Simulation summary

At the r2SCAN meta-GGA level, a self-trapped electron in BaY2O4 in Pnma (remark: no self-trapped carrier was found) shows a polaron binding energy of 0.00 eV.
At the r2SCAN+rVV10 level, a small electron polaron in Sr₂ZnSbP in P2₁/m, #11 (remark: no self-trapped carrier was found) shows a polaron binding energy of 0.00 eV.
According to r2SCAN+rVV10, a self-trapped electron in CdSiSb2 in I-42d (remark: no self-trapped carrier was found) has a polaron binding energy of 0.00 eV.
According to r2SCAN meta-GGA, a self-trapped hole polaron in Zn₄SeS₃ in R3m, #160 (remark: no self-trapped carrier was found) has a polaron binding energy of 0.00 eV.
According to r2SCAN meta-GGA, a small electron polaron in Ga₂GeO₅ in Cmcm, #63 (remark: no self-trapped carrier was found) has a polaron binding energy of 0.00 eV.
At the r2SCAN+rVV10 level, a self-trapped hole polaron in SbAsSe₃ in Pnma, #62 (remark: no self-trapped carrier was found) shows a polaron binding energy of 0.00 eV.
At the r2SCAN meta-GGA level, a self-trapped hole in CuIn2PS2 in I-4m2 (remark: no self-trapped carrier was found) shows a polaron binding energy of 0.00 eV.
At the r2SCAN+rVV10 level, a small electron polaron in C₂₂H₈F₈ in P1̄, #2 (remark: the carrier may be free) shows a polaron binding energy of 0.17 eV, a level position below the CBM of 0.41 eV and a distortion energy E_dist of 0.24 eV.